Calculated properties

Cs2HfI6 (space group Fm-3m) was studied in GGA-PBEsol, where its lowest optical phonon at the zone centre (negative if imaginary) equals 14.37 cm⁻¹, its mean electronic relative permittivity equals 4.508, its long-wavelength refractive index (mean over directions) equals 2.123 and its birefringence (extraordinary less ordinary index) equals 0.000. CoTe (space group P63/mmc) (biaxially strained by +1.5% in the (0001) plane, cell otherwise fixed) was studied in GGA-PBE, where its lowest optical phonon at the zone centre (negative if imaginary) equals 76.09 cm⁻¹. Within GGA-PBE, MgTiAgTl (space group F-43m) is found to have a lowest optical phonon at the zone centre (negative if imaginary) of 84.33 cm⁻¹. AlAs ((001)-plane biaxial strain: -1%) was studied in PET-OMat-S (machine-learned potential), where its lowest optical phonon at the zone centre (negative if imaginary) equals 350.9 cm⁻¹. Mn3Pd (space group P-6m2) was studied in PET-OMat-S (machine-learned potential), where its lowest optical phonon at the zone centre (negative if imaginary) equals 94.92 cm⁻¹. Pb4HgS5 (space group I-4m2) was studied in MACE-MPA-0 (machine-learned potential), where its lowest optical phonon at the zone centre (negative if imaginary) equals -36.41 cm⁻¹. Within PET-OMAD-S (machine-learned potential), Ru2IrAg (space group Pmm2) is found to have a lowest optical phonon at the zone centre (negative if imaginary) of 42.63 cm⁻¹. Within MACE-MPA-0+D3(BJ) (machine-learned potential), InGaO3 (space group Cm) is found to have a lowest optical phonon at the zone centre (negative if imaginary) of 30.84 cm⁻¹.